First-principles data

[DFT (LDA)] Ni2TlSe2 (space group I4/mmm): density of states within about 0.2 eV of the Fermi level = 0.972 states/eV per atom